Computed values

the reaction N2H4* → NH2NH* + H* on Ir(111) precovered with 1.9 (EtCp) per nm², 1.61 nm² cell / rev-vdW-DF2 / d(N–H) at the transition state for the bond being cleaved 1.43 Å / rigid-slab imaginary frequency at the first-order saddle point, given as a positive number 1130 cm-1 / net QTAIM charge on the adsorbate in the transition state 0.01 e / zero-point energy contribution to the forward activation barrier -0.19 eV